Calculated properties

Q: What does HSE06 hybrid DFT give for tetragonal V$_5$Cr$_4$Ni(101) surface in P4/mmm (11.3 Å film)?
A: The calculated band-gap energy is 0.00 eV.

Q: What does MACE-MPA-0 (machine-learned potential) give for monoclinic Sc$_5$AsSe$_5$(100) surface in C2/m (11.4 Å film)?
A: The surface energy per unit area is 1.06 J/m2.

Q: What does r2SCAN+SOC give for trigonal Ta$_5$Mo(10-10) surface in P-3m1 (8.0 Å film)?
A: The calculated band-gap energy is 0.00 eV.

Task: estimate the DFT (PBEsol) result for trigonal HgZn$_3$S$_3$Te in P3m1.
Answer: second-order elastic constant C$_{44}$ 20.23 GPa, ν$_{VRH}$ 0.334, polycrystalline longitudinal elastic wave velocity v$_l$ 4.085 km s⁻¹, polycrystalline transverse sound velocity 2.038 km s⁻¹ and Debye temperature from elastic constants 240.1 K

Task: estimate the r2SCAN+rVV10 result for Bi on the Te site in trigonal W$_3$MoS$_7$Te in P3m1 (1 in 4).
Answer: substitution energy 1.36 eV

Task: estimate the DFT-LDA result for rhombohedral Mg$_2$ScSbO$_6$ in R3.
Answer: calculated maximum bandgap in the neighbourhood of the Fermi energy 3.819 eV and calculated electronic gap between occupied and empty levels 3.819 eV

Task: estimate the r2SCAN+D3(BJ) result for orthorhombic IrAsTe in Pca2$_1$.
Answer: E$_{form}$ -0.53 eV atom⁻¹

Q: What does r2SCAN meta-GGA give for a neutral As vacancy in BeSnPAs in Cc (32-atom cell)?
A: The largest displacement of a host atom is 0.429 angstrom.

Task: estimate the HSE06 hybrid DFT result for tetragonal Ir$_2$Pt(100) surface in I4/mmm (6.8 Å film).
Answer: calculated band-gap energy 0.00 eV

Task: estimate the DFT (PBEsol) result for trigonal Pd$_2$Cd$_5$In in P3m1.
Answer: volume 19.4 Å³/atom

Q: What does DFT (PBEsol) give for a neutral Ag-on-Rh antisite in orthorhombic YRhAuAg in Pmmm (32-atom cell)?
A: The density of electronic states g(E) within roughly 0.4 eV on either side of the Fermi level is 0.419 states/eV per atom.

Q: What does BEEF-vdW give for a neutral Sr vacancy in tetragonal Sr$_2$Zn$_4$AlGe$_3$ in P-4m2 (30-atom cell)?
A: The density of electronic states g(E) within roughly 0.4 eV on either side of the Fermi level is 0.274 states/eV per atom.